DFT results

Formula	Space group	System	Functional	Result
CuSn4	Ccce	+2% uniaxial strain along [010]	PBEsol	lowest zone-centre optic mode frequency (negative when imaginary) 36.10 cm⁻¹
Sc₄Ir₂Cu	R-3m	-	r²SCAN+SOC	formation energy from the elements -0.80 eV per atom